Computed values

| Formula | Case | Method | Remark | Result |
|---|---|---|---|---|
| Si-O bond scission in Si(OSiH3)(CH3)2-OSiH3 (low-k SiCOH cluster model) by aqueous OH⁻ in the presence of N(CH3)4⁺ | microsolvated by 3 additional H2O, c(preassociated etchant) = 1 mol/L, associative path | LC-ωPBE-D3(BJ)/SMD//B3LYP-D4 | this method missed its lab check | reactant-complex free energy at 25 °C, referenced to the free reactants 27.4 kJ mol⁻¹; first transition-state free energy referenced to the reactants at infinite separation (silicon–oxygen bond formation, 25 °C) 63.6 kJ mol⁻¹; ΔG of the adduct intermediate with respect to the separate reactants at 25 °C 39.7 kJ mol⁻¹; ΔG‡(TS2) with respect to the separated reactants for Si–O bond scission at 25 °C 52.8 kJ mol⁻¹; G_rel of the product complex (25 °C, reference: infinitely separated reactants) -5.2 kJ mol⁻¹ |
| Ti-N bond breaking by aqueous NH3 etchant on surface-oxidized Ti nitride (surface cluster model Ti(OH)3-NHTi(OH)3) | 3 extra explicit H2O, [etchant] = 1 M, incoming ligand coordinates to the metal first | LC-ωPBE-D3(BJ)/SMD//B3LYP-D4 | this method missed its lab check; includes the metal's uptake of water; the metal may hold too few waters; forms with a further bridge, which can be much lower, were left out | reactant-complex free energy at 25 °C, referenced to the free reactants -32.4 kJ mol⁻¹; first transition-state free energy referenced to the reactants at infinite separation (titanium–nitrogen bond formation, 25 °C) 2.8 kJ mol⁻¹; G_rel of the intermediate after coordination of a new non-water ligand to the metal and before bond cleavage (25 °C, reference: separated reactants) -28.4 kJ mol⁻¹; G_rel of the product complex (25 °C, reference: infinitely separated reactants) -84.3 kJ mol⁻¹ |